Within DFT (r2SCAN), SnCu2La2 (#65) is found to have a G of 23 GPa and a Young modulus of 61 GPa.
Cu2RuO5 (I4mm) was studied in r2SCAN+U+rVV10, where its G equals 25 GPa and its Young modulus equals 62 GPa.
Within r2SCAN+rVV10, ErAgRb2Cl6 (#225) is found to have a G of 11 GPa and a Young modulus of 31 GPa.
Within DFT (r2SCAN), PdSr2O3 (#71) is found to have a G of 63 GPa and a Young modulus of 159 GPa.
Within DFT (r2SCAN), MgSc2Ge2 (#127) is found to have a G of 68 GPa and a Young modulus of 161 GPa.
Within r2SCAN+U, MoSr2O4 (#64) is found to have a G of 54 GPa and a Young modulus of 143 GPa.
FeLaGe (#2) was studied in DFT (r2SCAN), where its G equals 28 GPa and its Young modulus equals 72 GPa.
NiCuS2 (#160) was studied in r2SCAN+rVV10, where its G equals 32 GPa and its Young modulus equals 87 GPa.
Within r2SCAN+rVV10, Cs2HgSiTe4 (I-42m) is found to have a G of 9 GPa and a Young modulus of 24 GPa.
Within r2SCAN+D4, LiPH2S2 (#12) is found to have a G of 6 GPa and a Young modulus of 16 GPa.
NiFe4 (#166) was studied in r2SCAN+rVV10, where its G equals 87 GPa and its Young modulus equals 226 GPa.
BeHg2Te3 (#44) was studied in r2SCAN+rVV10, where its G equals 19 GPa and its Young modulus equals 51 GPa.